Simulation summary

* elementary reaction Ru(acac)3(ads) → Ru(acac)2(ads) + acac(ads) on the Ru(10-11) surface, acac: acetylacetonate: r2SCAN+rVV10//rev-vdW-DF2 (remark: this method puts whole depositions too far uphill; close to its periodic image, so may depend on the cell's size) ΔE of reaction with adsorbates at infinite separation -0.81 eV